- Sr4MgZn (P4/mmm): r²SCAN formation energy -0.1 eV per atom
- PdTeS (P3m1): r2SCAN+rVV10 real part of the dielectric constant at a wavelength of 633 nm -19, imaginary permittivity ε″ at 633 nm 33
- PbNpBr6 (R-3): r2SCAN+rVV10 energy above the ground-state hull 0.0 meV/atom, cohesive energy of the solid 3.51 eV per atom, crystallographic density D_x 5.60 g/cc, DFT+SOC formation energy -1.359 eV per atom
- LaBi3O4Cl4 (Amm2): r²SCAN electron effective mass m_e* along the b direction 0.33 mₑ, electron effective mass along a 0.33 mₑ, electron effective mass m_e* along the c direction 0.49 mₑ
- LiC3O3N3H3Cl (R3m): r2SCAN+rVV10 calculated smallest direct gap 5.42 eV
- BaLa2Zn3 (P4/mmm): r²SCAN formation energy -0.3 eV per atom
- C9H6FNO2 (P21/c): r2SCAN+rVV10 density-of-states mass of conduction electrons 10 mₑ, conduction band effective density of states N_c at 300 K 8.1e+20 per cm³, splitting between the lowest and second-lowest conduction bands 0.00 eV, hole effective mass m_p* 2.6 mₑ, density-of-states mass m_d* for holes 7.2 mₑ, effective density of states in the valence band at 300 K 4.8e+20 per cm³
- Ta4Pd (Fmmm): r²SCAN elastic constant C44 27.9 GPa, elastic constant C55 103 GPa, elastic constant C66 71.7 GPa
- RbNaMgTe2 (I-4m2): r2SCAN+rVV10 shortest Mg–Te bond length 2.91 Å, shortest Na–Te bond length 2.91 Å, shortest Rb–Te bond length 3.96 Å
- K4La3CeS8 (R-3m): r2SCAN+rVV10 shifted to the HSE06 gap direct-transition absorption onset at α = 1 × 10⁴ cm⁻¹ 5.31 eV, calculated absorption edge offset above E_g 2.26 eV, direct-transition absorption onset at α = 10 × 10⁴ cm⁻¹ 5.40 eV, linear absorption coefficient (direct transitions, 589 nm) 0.00 per μm, theoretical maximum power conversion efficiency of a 0.5 μm thick solar cell from direct absorption 1.4 %
- CaPdAl (P-62m): r²SCAN Ca 3d PDOS at E_F (states/eV/Ca atom) 0.35, Pd 4d PDOS at E_F (states/eV/Pd atom) 0.20, Al 3p PDOS at E_F (states/eV/Al atom) 0.63
- Pd8Au2As (P4/mmm): r²SCAN mean atoms-in-molecules (AIM) charge on Pd 0.00 e, mean atoms-in-molecules (AIM) charge on Au -0.16 e, mean atoms-in-molecules (AIM) charge on As 0.28 e
- NaTi2Cl7 (P2_1/m): r2SCAN+U+rVV10 Na-site V_zz -0.27 ×10²¹ V/m², electric field gradient asymmetry η at the sodium nucleus 0.72, Na quadrupolar coupling constant C_Q (absolute value) 0.672 MHz, highest-frequency Na NQR line 0.364 MHz, Ti-site V_zz 5.90 ×10²¹ V/m², electric field gradient asymmetry η at the titanium nucleus 0.04
- CsTl(BH4)2 (R-3m): r2SCAN shifted to the HSE06 gap + spin-orbit coupling direct-transition absorption onset at α = 1 × 10⁴ cm⁻¹ 5.23 eV, calculated absorption edge offset above E_g 0.03 eV, direct-transition absorption onset at α = 10 × 10⁴ cm⁻¹ 5.46 eV, linear absorption coefficient (direct transitions, 589 nm) 0.00 per μm, theoretical maximum power conversion efficiency of a 0.5 μm thick solar cell from direct absorption 0.0 %
- Ti2Rh9Cu (P4/mmm): r²SCAN lightness in the CIE L*a*b* color space 86, a* 1, b* value 0.00, CIELAB chroma 1
- C10H12CoN2O8P2 (P-1): r2SCAN+rVV10 formation energy -0.7 eV per atom